| Formula | System | Functional | Remark | Result |
|---|---|---|---|---|
| surface reaction Al(C₂H₅)₃(ads) + RuCl₄(ads) → Al(C₂H₅)₃Cl(ads) + RuCl₃(ads) on Al/Ru-terminated RuAl(110) | - | harmonic transition-state theory on RPBE//rev-vdW-DF2 | close to its periodic image, so may depend on the cell's size; the path's real top is probably higher; only an estimate, as no saddle converged; further bonds break past the saddle | log10 of the forward rate constant in site⁻¹ s⁻¹ at 200 °C and unit coverages -12.2; log10 of the forward rate constant in site⁻¹ s⁻¹ at 300 °C and unit coverages -7.8; log10 of the forward rate constant in site⁻¹ s⁻¹ at 400 °C and unit coverages -4.8 |
| decomposition of surface-bound BH₃ to surface-bound BH₂ and H on Ir(211) with 14.6 coadsorbed F atoms per nm² | 1.09 nm² surface supercell | harmonic transition-state theory on r2SCAN+rVV10//rev-vdW-DF2 | the same calculation in rev-vdW-DF2 missed its lab check on clean surfaces' barriers; the layer rearranges into a higher form than its reference, and a lower one may exist; the layer has a lower arrangement that the search missed; the barrier may be far too high, as the path may not begin at the reactant's lowest pose; the saddle has no imaginary mode on a rigid slab; the saddle is mainly another motion than the bond's breaking | base-10 logarithm of the forward reaction rate constant in s⁻¹ at 200 °C 9.4; base-10 logarithm of the forward reaction rate constant in s⁻¹ at 300 °C 10.1; base-10 logarithm of the forward reaction rate constant in s⁻¹ at 400 °C 10.5 |
| AlH(CH₃)₂* → AlH(CH₃)* + CH₃* on Al/Ir-terminated IrAl(110) with 15.6 Ir/nm² preadsorbed | 1.02 nm² surface supercell | harmonic transition-state theory on r2SCAN+rVV10//rev-vdW-DF2 | the same calculation in rev-vdW-DF2 missed its lab check on clean surfaces' barriers; a bond is so stretched that an adsorbate may be little more than its pieces; a pose with a barely broken bond is lower; an adsorbed state may be short-lived; it may split as it lands; further bonds break past the saddle | base-10 logarithm of the forward reaction rate constant in s⁻¹ at 200 °C 9.3; base-10 logarithm of the forward reaction rate constant in s⁻¹ at 300 °C 9.9; base-10 logarithm of the forward reaction rate constant in s⁻¹ at 400 °C 10.3 |
| reaction cyclo[CCCHCHCHCH]* → CCHCHCHCHC* on Si/Ti-terminated C54-TiSi2(131) (axes a < b < c) | - | harmonic transition-state theory on rev-vdW-DF2 | this method missed its lab check on barriers; a much lower path may exist | base-10 logarithm of the forward reaction rate constant in s⁻¹ at 200 °C -2.0; base-10 logarithm of the forward reaction rate constant in s⁻¹ at 300 °C 0.8; base-10 logarithm of the forward reaction rate constant in s⁻¹ at 400 °C 2.9; log10(k_rev/s⁻¹) at 300 °C 4.7 |
| TaCl* → Ta* + Cl* bond scission on Si-terminated TaSi₂ (101̄2) pre-covered with 15.7 Si nm⁻² | 1.53 nm² surface supercell | harmonic transition-state theory on RPBE//rev-vdW-DF2 | an adsorbed state may be short-lived; the layer has a lower arrangement that the search missed; the surface itself rearranges; the layer rearranges into a higher form than its reference, and a lower one may exist; the layer is metastable; only an estimate, as no saddle converged | base-10 logarithm of the forward reaction rate constant in s⁻¹ at 200 °C 4.5; base-10 logarithm of the forward reaction rate constant in s⁻¹ at 300 °C 6.1; base-10 logarithm of the forward reaction rate constant in s⁻¹ at 400 °C 7.0 |
| Al(C₂H₅)₃I* → Al(C₂H₅)₃* + I* on the Al-terminated D0₂₃ ZrAl₃(110) surface | - | harmonic transition-state theory on rev-vdW-DF2 | this method missed its lab check on barriers; only an estimate, as no saddle converged | base-10 logarithm of the forward reaction rate constant in s⁻¹ at 200 °C 5.1; base-10 logarithm of the forward reaction rate constant in s⁻¹ at 300 °C 6.4; base-10 logarithm of the forward reaction rate constant in s⁻¹ at 400 °C 7.3; base-10 logarithm of the per-site reverse rate constant in s⁻¹ at 300 °C and unit coverages 3.0 |
| formation of CH₃* and OH* from CH₃OH* on molybdenum (110) precovered with C₆H₆ at an areal density of 1.7 × 10¹⁴ cm⁻² | 1.75 nm² surface supercell | harmonic transition-state theory on r2SCAN+rVV10//rev-vdW-DF2 | the same calculation in rev-vdW-DF2 missed its lab check on clean surfaces' barriers; the program warned about an electronic state | base-10 logarithm of the forward reaction rate constant in s⁻¹ at 200 °C 4.7; base-10 logarithm of the forward reaction rate constant in s⁻¹ at 300 °C 6.3; base-10 logarithm of the forward reaction rate constant in s⁻¹ at 400 °C 7.5; base-10 logarithm of the per-site reverse rate constant in s⁻¹ at 300 °C and unit coverages -12.2 |
| cyclo[CH(CH₃)CH₂N(CH₃)₂SiHO]* → SiHOCH(CH₂N(CH₃)₂)(CH₃)* over the (111)-oriented Ni surface | - | harmonic transition-state theory on optB88-vdW//rev-vdW-DF2 | the same calculation in rev-vdW-DF2 missed its lab check on barriers; only an estimate, as no saddle converged | base-10 logarithm of the forward reaction rate constant in s⁻¹ at 200 °C 9.2; base-10 logarithm of the forward reaction rate constant in s⁻¹ at 300 °C 9.8; base-10 logarithm of the forward reaction rate constant in s⁻¹ at 400 °C 10.3; log10(k_rev/s⁻¹) at 300 °C 12.5 |
| dissociation of adsorbed SiH into adsorbed H and Si on Rh(100) | - | harmonic transition-state theory on r2SCAN+rVV10//rev-vdW-DF2 | the same calculation in rev-vdW-DF2 missed its lab check on barriers; the saddle is mainly another motion than the bond's breaking | base-10 logarithm of the forward reaction rate constant in s⁻¹ at 200 °C 7.4; base-10 logarithm of the forward reaction rate constant in s⁻¹ at 300 °C 8.4; base-10 logarithm of the forward reaction rate constant in s⁻¹ at 400 °C 9.1; base-10 logarithm of the per-site reverse rate constant in s⁻¹ at 300 °C and unit coverages 5.7 |
| reaction MoH2(Cp)* → MoH(Cp)* + H* on Mo/Si-terminated tetragonal MoSi2(110) | - | harmonic transition-state theory on optB88-vdW//rev-vdW-DF2 | the same calculation in rev-vdW-DF2 missed its lab check on barriers | base-10 logarithm of the forward reaction rate constant in s⁻¹ at 200 °C 9.4; base-10 logarithm of the forward reaction rate constant in s⁻¹ at 300 °C 10.1; base-10 logarithm of the forward reaction rate constant in s⁻¹ at 400 °C 10.6; base-10 logarithm of the per-site reverse rate constant in s⁻¹ at 300 °C and unit coverages 7.7 |
| the reaction Si(CH3)2(OC(CH3)(CHC(CH3)(O)))* → acac* + Si(CH3)2* on Pt(111) | acac: acetylacetonate | harmonic transition-state theory on RPBE//rev-vdW-DF2 | - | base-10 logarithm of the forward reaction rate constant in s⁻¹ at 200 °C 9.7; base-10 logarithm of the forward reaction rate constant in s⁻¹ at 300 °C 10.5; base-10 logarithm of the forward reaction rate constant in s⁻¹ at 400 °C 11.1; base-10 logarithm of the per-site reverse rate constant in s⁻¹ at 300 °C and unit coverages 12.4 |
| rearrangement of Hf(NH₃)I* into Hf(NH₂)(HI)* on the Hf/N termination of HfN(100) | - | harmonic transition-state theory on r2SCAN+rVV10//rev-vdW-DF2 | the same calculation in rev-vdW-DF2 missed its lab check on barriers; probably too high; only an estimate, as no saddle converged; a reactant or product has no intact minimum | base-10 logarithm of the forward reaction rate constant in s⁻¹ at 200 °C 4.0; base-10 logarithm of the forward reaction rate constant in s⁻¹ at 300 °C 5.5; base-10 logarithm of the forward reaction rate constant in s⁻¹ at 400 °C 6.6 |